Simulation summary

crystal  functional  remark  height of the Br atom above the sheet's outer atomic plane (charge 0) [Å]  Bader charge of the Br atom (charge 0) [e]  net spin moment (charge -1) [μB]  distance from the Br atom to its nearest neighbour, Se (charge -1) [Å]  height of the Br atom above the sheet's outer atomic plane (charge -1) [Å]  Bader charge of the Br atom (charge -1) [e]
an adatom of Br on free-standing monolayer 2H-MoSe2  HSE06  such sites, shapes and spins missed their lab check  2.68  -0.30  0.0  3.25  2.66  -0.69